Calculated properties

Crystal, Space group, Case, Functional, Remark, Result
AlRuTi, #38, under uniaxial strain of -3% in the [001] direction, r²SCAN+rVV10, -, density of states within about 0.4 eV of the Fermi level 0.958 states/eV per atom
Hf4NbSe6TaTe6, #1, -, r²SCAN+rVV10, -, density of states within about 0.4 eV of the Fermi level 0.390 states/eV per atom
Ni8B3C, P422, "+2.4% biaxial strain in the (110) plane, other dimensions held", DFT-PBEsol, -, "density of states within about 0.4 eV of the Fermi level 0.658 states/eV per atom; energy relative to the unstrained cell 17.67 meV/atom; mean in-plane stress, positive in tension 13.10 GPa"
As6Ba3Ir3NiRu2, #22, +1.2% (100) biaxial strain, DFT-PBEsol, -, "density of states within about 0.4 eV of the Fermi level 0.593 states/eV per atom; energy relative to the unstrained cell 3.044 meV/atom; mean in-plane stress, positive in tension 1.911 GPa"
Ga3Al3N5P, Pmm2, -, MS2, -, density of states within about 0.4 eV of the Fermi level 0.034 states/eV per atom
Cr2OTeI2, Pmmn, at 1 GPa, DFT-PBEsol, -, density of states within about 0.4 eV of the Fermi level 0.804 states/eV per atom; spin polarisation near the Fermi level 34.91 %; largest spin moment on one atom 3.202 μB
IrNi8Ta2, #12, +0.75% (001) biaxial strain, DFT-PBEsol, -, "density of states within about 0.4 eV of the Fermi level 1.024 states/eV per atom; energy relative to the unstrained cell 1.601 meV/atom; mean in-plane stress, positive in tension 2.831 GPa"
Hf3Se7SnTe, #156, +0.8% (0001) biaxial strain, SG4, "doubtful: the average over energy may be far from the value at the Fermi level itself, and can even change the other way", density of states within about 0.4 eV of the Fermi level 0.175 states/eV per atom